Within r2SCAN, Ta6Mn5Ru [Immm] is found to have a Bader volume averaged over Ta sites of 14.3 Å^3, a Bader volume averaged over Mn sites of 13.7 Å^3 and a Bader volume averaged over Ru sites of 18.6 Å^3.
Sr2In2Bi2P [C2/m] was studied in r²SCAN+rVV10 (remark: metallic, and in good metals electrons carry most of the heat), where its K/μ equals 2.01, its v_l equals 3.10 km/s, its sound velocity v_T (shear mode) equals 1.69 km/s, its mean acoustic wave velocity equals 1.89 km/s, its Debye temperature T_D equals 180 K and its lower limit of lattice thermal conductivity equals 0.37 W/m-K.